Calculated properties

We ran r²SCAN on the (100) surface of Nb8Mn (I4/mmm) (19.3 Å film) and found that its average nearest-neighbor distance ⟨d$_{NN}$⟩ is 2.718 Å, its extent of the slab's atomic coordinates along the surface normal is 17.59 Å and its smallest interatomic separation is 2.544 Å. When Sc$_{2}$Zn (100) (Pnma) (film 12.3 angstroms in thickness) is calculated with r²SCAN, the average nearest-neighbor distance ⟨d$_{NN}$⟩ is 2.776 Å, the extent of the slab's atomic coordinates along the surface normal is 11.95 Å and the smallest interatomic separation is 2.701 Å. When SrFe$_{2}$ZrO$_{6}$ (010) (Pmn2$_{1}$) (film 11.0 angstroms in thickness) is calculated with GGA-PBEsol (remark: not the ground state), the average nearest-neighbor distance ⟨d$_{NN}$⟩ is 1.984 Å, the extent of the slab's atomic coordinates along the surface normal is 9.765 Å and the smallest interatomic separation is 1.860 Å. We ran GGA-PBEsol on KLi2AsBr6 (11-20) (R-3, #148) (film 13.4 angstroms in thickness) and found that its average nearest-neighbor distance ⟨d$_{NN}$⟩ is 2.627 Å, its extent of the slab's atomic coordinates along the surface normal is 12.39 Å and its smallest interatomic separation is 2.439 Å. When Ti$_{4}$MoN$_{4}$ (100) (I4/m) (film 6.6 angstroms in thickness) is calculated with r²SCAN, the average nearest-neighbor distance ⟨d$_{NN}$⟩ is 1.993 Å, the extent of the slab's atomic coordinates along the surface normal is 5.995 Å and the smallest interatomic separation is 1.939 Å. We ran rev-vdW-DF2 on a sheet of HgTlF6 (P-1) (2 layers) and found that its average nearest-neighbor distance ⟨d$_{NN}$⟩ is 2.079 Å, its vertical distance between the top and bottom atoms is 6.921 Å and its average interlayer distance d is 4.119 Å. When the (10-10) surface of MgFe2 (P63/mmc) (8.3 Å film) is calculated with r²SCAN, the average nearest-neighbor distance ⟨d$_{NN}$⟩ is 2.564 Å, the extent of the slab's atomic coordinates along the surface normal is 7.033 Å and the smallest interatomic separation is 2.378 Å. We ran GGA-PBEsol on pyrite-type palladium pernitride (110) (film 3.4 angstroms in thickness) and found that its average nearest-neighbor distance ⟨d$_{NN}$⟩ is 1.373 Å and its smallest interatomic separation is 1.123 Å. We ran r²SCAN on Ti$_{8}$Ta (110) (I4/mmm) (film 6.1 angstroms in thickness) and found that its average nearest-neighbor distance ⟨d$_{NN}$⟩ is 2.779 Å, its extent of the slab's atomic coordinates along the surface normal is 3.805 Å and its smallest interatomic separation is 2.773 Å. We ran r²SCAN on the (101) surface of NbPd2Al3 (P4/mmm) (5.6 Å film) and found that its average nearest-neighbor distance ⟨d$_{NN}$⟩ is 2.558 Å, its extent of the slab's atomic coordinates along the surface normal is 4.752 Å and its smallest interatomic separation is 2.472 Å. When Y$_{5}$PtZn$_{4}$ (101) (P4/mmm) (film 10.4 angstroms in thickness) is calculated with r²SCAN, the average nearest-neighbor distance ⟨d$_{NN}$⟩ is 2.934 Å, the extent of the slab's atomic coordinates along the surface normal is 9.769 Å and the smallest interatomic separation is 2.738 Å. We ran HSE on YWN$_{3}$ (010) (C2/m) (film 5.3 angstroms in thickness) and found that its average nearest-neighbor distance ⟨d$_{NN}$⟩ is 1.908 Å, its extent of the slab's atomic coordinates along the surface normal is 5.150 Å and its smallest interatomic separation is 1.734 Å.